Calculated properties

Hf3FeRh2 (101) (P4/mmm), 11.9 Å thick film by DFT (LDA) → work function 3.42 eV
La8As3PSe4 (R-3m) by DFT (LDA) → density of states within about 0.4 eV of the Fermi level 0.384 states/eV per atom
Zr2V3Ir (10-10) (P63/mmc), 4.4 Å thick film by r²SCAN+SOC (remark: doubtful: it includes the strain energy of another functional's geometry) → surface energy 2.40 J/m²
MoCo8 (I4/mmm), (001) surface, 7.0 Å film by DFT (r2SCAN) (remark: doubtful) → surface energy 2.47 J/m²
WMo2CrN4 (P3m1), carbon on the nitrogen site (CN) (site 5 of 8), x_C = 12.5% by v2-sregTM (remark: doubtful: the average over energy may be far from the value at the Fermi level itself, and can even change the other way) → density of states within about 0.4 eV of the Fermi level 0.412 states/eV per atom
Ti4Mo (I4/m) by r²SCAN+rVV10 → density of states within about 0.2 eV of the Fermi level 1.488 states/eV per atom
BaMgBiH (11-20) (P3m1), 7.2 Å thick film by HISS → electron affinity 2.56 eV
TbAl3B4O12 (R32) by hybrid DFT (HSE06) (remark: doubtful) → calculated widest gap near the Fermi level 6.364 eV
InSn (I41/amd) by BEEF-vdW → mean Fermi velocity 11.81 10⁵ m/s
ordered Ba0.5Sr0.5RhCoSn2 (Imma) by DFT (PBEsol) → density of states within about 0.4 eV of the Fermi level 0.798 states/eV per atom, highest zone-centre vibration of the computed cell 219.9 cm⁻¹, energy of mixing from BaRhCoSn2 and SrRhCoSn2 in the P4/nmm structure 1.588 meV/atom
In2GaP2As (Cm), (010) surface, 8.2 Å film by SCAN+rVV10 (remark: doubtful: it includes the strain energy of another functional's geometry) → surface energy 0.76 J/m²
Ta5Co (100) (C2/m), 14.4 Å thick film by DFT (r2SCAN) (remark: doubtful: it includes the strain energy of another functional's geometry) → surface energy 3.07 J/m²
CuGe3As4 (Pmn21) by r²SCAN+D3(BJ)-ATM → density of states within about 0.4 eV of the Fermi level 0.227 states/eV per atom
magnesium metagermanate ilmenite, lead on the magnesium site (PbMg), 1-in-8 replacement by BLYP (remark: doubtful: it includes the strain energy of another functional's geometry) → substitution energy 5.84 eV
sodium diselenide (11-20) (P63/mmc), 11.6 Å thick film by DFT (LDA) → ionization energy 4.34 eV
CoPdP (100) (P4/nmm), 5.3 Å thick film by DFT (PBEsol) → work function 4.94 eV
yttrium disulfide (010) (C2/m), 6.4 Å thick film by hybrid DFT (HSE06) → calculated smallest direct gap 2.626 eV
Na5HCl4 (100) (I4/mmm), 5.9 Å thick film by WC → electron affinity 1.40 eV
Hf2ZrC2N (11-20) (P-3m1), 9.8 Å thick film by DFT (PBEsol) → calculated band gap 0.00 eV
red lead (Pbam), copper on the lead site (CuPb) (site 2 of 2), 1-in-12 replacement by hybrid DFT (HSE06) → calculated widest gap near the Fermi level 2.242 eV, calculated gap between filled and empty levels 2.242 eV, net spin moment of the cell 1 μB, largest spin moment on one atom 0.718 μB; vs experiment: undoped Pb3O4 (red lead, P42/mbc): band gap 2.14 eV
ordered CaAuAs0.5Sb0.5 (P3m1) by hybrid DFT (HSE06) → calculated band gap 0.00 eV
La2Pt4AlGe3 (P-4m2), neutral platinum monovacancy (VPt) (site 1 of 3), 30-atom cell, chemical potentials of the pure elements by r²SCAN+SOC (remark: doubtful: it includes the strain energy of another functional's geometry) → formation energy 1.21 eV
Fe5Si (10-10) (P-3m1), 10.2 Å thick film by MACE-MPA-0 (machine-learned potential) → surface energy 2.59 J/m²
silicon carbide, phosphorus on the silicon site (PSi) in a sheet, x_P = 6.25% by DFT (LDA) → ionization energy 3.36 eV
ScIn2GaN4 (C2/m) by hybrid DFT (HSE06) → calculated widest gap near the Fermi level 1.972 eV, calculated gap between filled and empty levels 1.972 eV
Mg4CuIn (C2/c) by DFT (r2SCAN) → shortest distance between two atoms 2.637 Å
Y2Ir3Zn (R-3m), neutral iridium monovacancy (VIr), 24-atom cell, chemical potentials of the pure elements by MACE-MPA-0 (machine-learned potential) → formation energy 2.26 eV
La4Cd2Zn2SbP3O4 (Fmm2) by DFT (PBEsol) → formation energy -1.83 eV per atom
InSbSe3, titanium on the indium site (TiIn) in a sheet, 1-in-4 replacement by DFT (PBEsol) (remark: doubtful) → substitution energy -1.33 eV
Zr6CoSn2 (P-62m), neutral cobalt-on-zirconium antisite (CoZr) (14-fold site), 27-site supercell by DFT (r2SCAN) → density of states within about 0.4 eV of the Fermi level 0.876 states/eV per atom, spin polarisation near the Fermi level 0.36 %, net spin moment of the cell 2.452 μB, largest spin moment on one atom 1.992 μB
ordered Cd0.25Zn0.75S0.75Se0.25 (Cm) by hybrid DFT (HSE06) → volume 22.1 Å³ per atom
Ni2Ag2In5Bi (P3m1), (11-20) surface, 6.8 Å film by DFT (LDA) (remark: doubtful: it includes the strain energy of another functional's geometry) → surface energy 0.75 J/m²